molybdenum dioxide (Pa-3) was studied in MACE-MPA-0 (machine-learned potential), where its longitudinal sound velocity v_l (polycrystalline) equals 7.643 km/s, its shear sound speed (polycrystalline) equals 3.766 km/s and its Debye temperature from elastic constants equals 560.5 K. RbVP2O8 (C2/m) was studied in PBEsol, where its calculated energy gap equals 1.08 eV.